Simulation summary

regular Hf–O bond near the interface between amorphous SiO2 and amorphous HfO2 on top of it, 2.1 Å into the amorphous HfO2 from interface 1, total charge 0, reaction: among the atoms of Hf-O + NH3, a step that breaks Hf-O, Hf-O, Hf-O, Hf-O, Hf-O, Hf-O, Hf-O and N-H and forms Hf-O, Hf-N, Hf-O and O-H / HISS (remark: one path at one site in one model; an end point may not be fully relaxed; not checked against measurements) / ΔE_IS vs. neutral site + NH3(g) -0.20 eV / final-state energy on the reaction path, measured from the unreacted neutral site and isolated NH3 2.38 eV